Simulation summary

* IrAuSn₂(101̄0) surface (space group P3̄m1, #164), sites: 2: RPA, on RPBE's structures adsorption energy of CO in the RPA -0.94 eV
* MgRhIn2 (space group Cmcm), (001) surface, sites: 2: RPA, on RPBE's structures adsorption energy of CO in the RPA -0.81 eV
* ThHfPd₆(0001) surface (space group P6₃/mmc, #194), sites: 2: RPA, on RPBE's structures adsorption energy of CO in the RPA -0.69 eV
* Nb₄RuPt₃(101) surface (space group I4/mmm, #139), sites: 2: RPA, on RPBE's structures adsorption energy of CO in the RPA -1.89 eV
* Ti₂Ir₂PtZn(311) surface (space group Cmmm, #65): RPA, on RPBE's structures adsorption energy of CO in the RPA -1.18 eV
* NaCuSe(112̄0) surface (space group P6₃/mmc, #194), sites: 1: the study of adsorption in the RPA (on RPBE's orbitals and r2SCAN's structures) adsorption energy of CO in the RPA -0.60 eV
* Pt₄Bi₃Sb₅(001) surface (space group P1̄, #2): RPA, on RPBE's structures adsorption energy of CO in the RPA -0.56 eV
* TaNiPd₄Au₄(001) surface (space group Amm2, #38): RPA, on RPBE's structures adsorption energy of CO in the RPA -0.32 eV
* wurtzite GeSi(101̄0) surface, sites: 1: RPA, on RPBE's structures adsorption energy of CO in the RPA -0.23 eV
* Ti2Au2C (space group P-3m1), (0001) surface, sites: 2: RPA, on RPBE's structures adsorption energy of CO in the RPA -0.25 eV